DFT results

## fluorinated monoclinic HfO$_{2}$($\bar{1}$11) surface (18.3 F/nm²), C atom (bonded to H and 2 C) of intact adsorbed acetylacetone (enol), coverage 0.76 × 10¹⁴ cm⁻²
r²SCAN+rVV10 results
remark: the surface is metastable, as it has a lower form; a bond of the surface opens
bond length d(C-H): 1.08 angstrom
length of the C–C bond: 1.39 angstrom
perpendicular height above the outermost heavy atom of the adsorbate-free substrate: 2.3 angstrom

## magnesium- and silicon-codoped wurtzite AlN, with 16.7% and 16.7% of cation sites occupied, respectively, (0001) thin film under +3% biaxial strain, one quasirandom Al$_{32}$Mg$_{8}$Si$_{8}$N$_{48}$ supercell, monodomain state
r²SCAN results
remark: not checked against measurements
elastic constant C$_{11}$: 318 GPa
elastic constant C$_{12}$: 89 GPa
elastic constant C$_{13}$: 100 GPa
elastic constant C$_{33}$: 266 GPa
elastic constant C$_{44}$: 123 GPa

## polar Pca2_1 HfO$_{2}$(001) slab between the Zr faces of two ZrN(111) electrodes shorted together, slab spanning 8 cation planes, NaCl-structure ZrN constrained to the film's in-plane lattice, one domain, abrupt interfaces, P referenced to cubic fluorite and directed away from the interface where plane numbering starts
r²SCAN+rVV10 results
remark: not checked against measurements; the electrode is strained by up to 6.9%
layer-averaged cation Bader charge (cation layer 7): 2.62 e
layer-averaged cation Bader charge (cation layer 8): 1.69 e

## amorphous InGaZnO4 with 6.9 OH per nm², C atom (bonded to H and 2 C, and to In of the surface) of intact adsorbed MgCp2, coverage 0.86 per nm²
r²SCAN+rVV10 results
remark: one small patch, and a learned potential made the glass; the surface is metastable, as it has a lower form; partly dissociated, with a bond stretched by over 18%; a bond of the surface opens
bond length d(C-H): 1.09 angstrom
smallest bond length d(C–C): 1.44 angstrom
C-C bond length (max): 1.47 angstrom
bond length between adsorbate C and surface In: 2.31 angstrom
perpendicular height above the outermost heavy atom of the adsorbate-free substrate: 0.6 angstrom